crystal & symmetry & method & result \\
\hline
K2O & I4/m & DFT-HSE06 & calculated bandgap energy 1.1 eV \\
Lu$_3$Ga$_3$Cr$_2$O$_{12}$ & #230 & r2SCAN+U & formation energy -2.9 eV atom⁻¹ \\
Cs$_5$AuBi$_2$ & #140 & r2SCAN+rVV10 & formation energy -0.4 eV atom⁻¹ \\
Sr$_2$CaIr$_3$ & #194 & DFT-r2SCAN & net magnetic moment μ 0.0 μB/atom \\
LaAgHgAs$_2$ & #156 & r2SCAN+rVV10 & volumetric mass density 8.26 g/cc; crystal binding energy relative to isolated atoms 3.55 eV atom⁻¹ \\
Li$_6$Pr$_2$BC & #12 & r2SCAN+rVV10 & formation energy -0.1 eV atom⁻¹ \\
Hf$_2$Se$_3$S$_3$ & #6 & r2SCAN+rVV10 & formation energy -1.3 eV atom⁻¹ \\
L21 Fe$_2$TaAl & - & DFT-PBE & shear modulus 140 GPa; E 347 GPa \\